Computed values

At the LC-ωPBE-D3(BJ)/SMD//B3LYP-D4 level, the Si–N bond-breaking reaction between OH⁻ and a cluster mimicking silicon nitride (Si(NH$_2$)$_2$(OH)-NHSiH$_3$) under aqueous conditions (no further explicit waters, etchant at 1 mol/L, associative path) (remark: this method missed its lab check; with so few waters the separated reactants lie too high, so the etchant seems too reactive; ωB97M-V's Si-N barriers are far below those from measured etch rates) shows a Gibbs energy of activation at 25 °C taken as the largest increase from the reactants or any preceding minimum of 77.6 kJ/mol and a base-10 logarithm of the per-bond Eyring rate in s⁻¹ at 25 °C and an etchant concentration of 1 mol L⁻¹ of -0.8. At the PBE0-D3(BJ)/SMD//B3LYP-D4 level, the aqueous cleavage of the Si-O bond of Si(CH=CH2)(OH)2-OSiH3 (a cluster model of a low-k film or a silane's monolayer) by F⁻ (microsolvated by 3 extra waters, 1 mol/L etchant, associative route) (remark: this method missed its lab check) shows a Gibbs energy of activation at 25 °C taken as the largest increase from the reactants or any preceding minimum of 61.3 kJ/mol and a base-10 logarithm of the per-bond Eyring rate in s⁻¹ at 25 °C and an etchant concentration of 1 mol L⁻¹ of 2.1. According to LC-ωPBE-D3(BJ)/SMD//B3LYP-D4, aqueous Si–Si oxidation with HO$_2$⁻ as the oxidant at the SiF$_2$-Si edge unit of a Si(100) cluster model (ten-atom Si cage, dangling bonds saturated with hydrogen) (3 extra explicit H2O, [etchant] = 1 M, multistep oxidation, not the lowest path found) (remark: this method missed its lab check; rough, as a constrained structure stands in for a saddle) has a Gibbs energy of activation at 25 °C taken as the largest increase from the reactants or any preceding minimum of 42.7 kJ/mol. According to r2SCAN-D4/SMD//B3LYP-D4, the aqueous cleavage of the Si-N bond of Si(SiH3)(NH2)2-NHSiH3 (a cluster model of silicon-rich nitride) by HF (3 additional explicit water molecules, 1 M etchant, associative pathway, not the lowest path found) (remark: this method missed its lab check; ωB97M-V's Si-N barriers are far below those from measured etch rates) has a Gibbs energy of activation at 25 °C taken as the largest increase from the reactants or any preceding minimum of 76.8 kJ/mol. According to DLPNO-CCSD(T)/CBS//B3LYP-D4 plus ωB97M-V/SMD solvation, Si–N bond cleavage in SiH(NH$_2$)$_2$-NHSiH$_3$ (a cluster model of H-rich nitride or polysilazane) by HF$_2$⁻ in aqueous solution (microsolvated by 3 extra waters, 1 mol/L etchant, associative route) (remark: this method missed its lab check; probably overstates the barrier, as another protonated group would leave first; ωB97M-V's Si-N barriers are far below those from measured etch rates) has a Gibbs energy of activation at 25 °C taken as the largest increase from the reactants or any preceding minimum of 70.4 kJ/mol and a base-10 logarithm of the per-bond Eyring rate in s⁻¹ at 25 °C and an etchant concentration of 1 mol L⁻¹ of 0.5. At the LC-ωPBE-D3(BJ)/SMD//B3LYP-D4 level, the Ge–Si bond-breaking step for Ge(OSiH$_3$)$_3$-SiH$_3$ + HF$_2$⁻ in aqueous solution (cluster model of the SiGe underlying the native oxide) (3 additional explicit water molecules, 1 M etchant, associative pathway, not the lowest path found) (remark: this method missed its lab check; ωB97M-V's barriers for Ge and SiGe are far above those from measured etch rates) shows a Gibbs energy of activation at 25 °C taken as the largest increase from the reactants or any preceding minimum of 188.1 kJ/mol. According to ωB97M-V/SMD//B3LYP-D4, the aqueous cleavage of the Si-H bond of Si(BH3⁻)(SiH3)(OH)-H (a cluster model of silicon with boron) by water (3 further explicit waters, in pure water, direct path with no adduct) (remark: this method missed its lab check) has a Gibbs energy of activation at 25 °C taken as the largest increase from the reactants or any preceding minimum of 147.9 kJ/mol and a base-10 logarithm of the per-bond Eyring rate (s⁻¹) in neat water at 25 °C of -13.1. At the ωB97M-V/SMD//B3LYP-D4 level, the aqueous cleavage of the Si-O bond of Si(OH)2F-OSiH3 (a cluster model of SiO2) by F⁻ (3 further explicit waters, etchant at 1 mol/L, associative path) (remark: this method missed its lab check) shows a Gibbs energy of activation at 25 °C taken as the largest increase from the reactants or any preceding minimum of 62.0 kJ/mol, a base-10 logarithm of the per-bond Eyring rate in s⁻¹ at 25 °C and an etchant concentration of 1 mol L⁻¹ of 1.9 and an Eyring log(k$_2$/M⁻¹ s⁻¹) per bond at 25 °C and infinite dilution of 2.1.